DFT results

4H-carborundum in P6₃mc, vanadium substituting for silicon adjacent to scandium substituting for silicon, 4H polytype, charge -1, spin 1/2, on the quasi-cubic site of Si and the quasi-cubic site of Si, about C1 symmetry, nucleus: Si with 4 C at 1.83 to 1.91 Å, 3.09 Å from the atom with the most spin | HSE06 (remark: the isotropic part lacks core polarization) | weakest principal silicon-29 hyperfine coupling: -30.4 MHz | ²⁹Si hyperfine parameter A2 (principal values ordered by magnitude): -30.8 MHz | ²⁹Si A-tensor eigenvalue of greatest magnitude: -35.8 MHz